RPBE run on single Pt atom adsorbed on Cu(100) at a biaxial strain of −3% (remark: the same calculation in r2SCAN+rVV10 missed its lab check on metal adatoms) finished: E_ad, free-atom reference (negative for exothermic adsorption) = -4.367 eV
rev-vdW-DF2 run on single chlorine adatom on the clean tantalum-terminated (0001) surface of θ-TaN (remark: not checked against measurements) finished: E_ad, free-atom reference (negative for exothermic adsorption) = -5.072 eV